compound  system  method  remark  isotropic ¹⁷O hyperfine coupling [MHz]  principal ¹⁷O hyperfine value (smallest in size) [MHz]  principal ¹⁷O hyperfine value (middle in size) [MHz]  principal ¹⁷O hyperfine value (largest in size) [MHz]
low-density amorphous structure of InGaZnO4 at 5.53 grams per cubic centimetre  O atom (neighbours Ga at 1.83 Å (which has 4 O), In at 2.10 Å (3 O), In at 2.23 Å (6 O); 4.22 Å from the defect) at an O vacancy holding one H (charge 0; as H on metal; the missing O was bonded to 2 In and 1 Zn; nearest metals Zn at 1.9 Å, In at 2.2 Å, In at 2.2 Å, In at 3.2 Å and Zn at 3.2 Å)  HSE06 on r2SCAN geometries  not checked against measurements; a learned potential made the glass; it may ionize in a larger cell; this form is never the stable one in HSE06  -82.0  -70.0  -70.0  -106